Simulation summary

We ran PET-OMAD-S (machine-learned potential) on CdCu2SiSe4 in I-4 and found that its volume is 22.0 Å³ per atom.